[a fit to the RPA's screening (on r2SCAN's bands)] Ba3Y4O9 (space group R3): inverse screening radius = 1.37 Å⁻¹
[r2SCAN] Sr2EuMgSi2O8 (space group P2_1/c): crystal density = 4.98 g/cm³, formation energy with respect to competing phases = 0 meV/atom, E_coh = 6.06 eV atom⁻¹
[r2SCAN+rVV10] HgAsP (space group R3m), (11-20) surface (remark: perhaps lowered by a distortion): E_surf = 0.67 J m-2
[r2SCAN] Pt2Ga2O7 (100) surface (space group C2/m): ionisation energy = 7.20 eV